[rVV10] Mn2Rh3Ge (P-3m1), at 3 GPa: calculated electronic band gap = 0.00 eV
[PBEsol] CaCu2O3 (Pmmn), +3% uniaxial strain along [100], other dimensions held: calculated electronic band gap = 0.00 eV
[r2SCAN+SOC] rock-salt germanium monotelluride, at 8 GPa: calculated electronic band gap = 0.00 eV [measured: GeTe (R3m) at ambient pressure: optical gap 0.5 eV]
[HSE06] Ag3Pd2Sn (C2): calculated electronic band gap = 0.00 eV
[r2SCAN+rVV10] carbon disulphide (P42/mnm): calculated electronic band gap = 3.09 eV
[PBEsol] Y2Sc2InN5 (C2): calculated electronic band gap = 0.78 eV
[HSE12] CuSnO2 (C2/m), -3% biaxial strain in the (010) plane: calculated electronic band gap = 2.47 eV
[r2SCAN+D3(BJ)] Na2La2NCl5 (I4/mmm): calculated electronic band gap = 0.15 eV
[PBEsol] CrCo3S4 (P-43m): calculated electronic band gap = 0.00 eV
[r2SCAN+D3(BJ)] RbPbBi (P63mc), on the lattice of RbSnBi: calculated electronic band gap = 0.25 eV
[DD-r2SCANH] ordered Zr0.75Ti0.25O2 (P-43m), at 7.5 GPa: calculated electronic band gap = 5.65 eV
[HSE06] Rb2LaYTe4 (P2/m): calculated electronic band gap = 2.14 eV
[RS-DDH] ordered Ba0.5Sr0.5AuSCl (P4mm): calculated electronic band gap = 1.45 eV
[HSE06] AsSb2Te4 (R-3m): calculated electronic band gap = 0.00 eV
[r2SCANh] CH3Cl3Sn (Pnma): calculated electronic band gap = 5.03 eV
[LDA] AuBiOSe (P4/nmm), on the lattice of AgBiOSe: calculated electronic band gap = 0.00 eV